DFT results

formula, space group, method, result
calcium cadmium titanium oxide CaCdTi2O6, #6, r²SCANh, calculated direct gap Eg^dir 3.56 eV; density 5.19 g/cm³
thorium tin oxide Th5SnO12, #29, HSE06, calculated direct gap Eg^dir 4.28 eV; density 9.61 g/cm³; formation energy with respect to competing phases 18 meV per atom